* a-HfO₂ with an OH site density of 6.7 sites/nm², reaction Hf(NMe2)4 → HfC8H24N4(H)* (in which the surface's O-H bond parts, with what it took from the surface in brackets; Hf(NMe2)4 = tetrakis(dimethylamido)hafnium) at a full inhibitor layer of p-toluidine (bound by toluidine + OH* → C7H8N* + H2O; 4.2 per nm²), less one molecule per cell,, 1.19 nm² cell: ωB97M-V//r²SCAN+rVV10 (remark: not checked against measurements; one patch of a glass that a learned potential made) transition-state energy (relative to the separated reactants) -0.45 eV, activation barrier (from the adsorbed state) 0.68 eV, reaction energy (from the separated reactants to the adsorbed products) -1.02 eV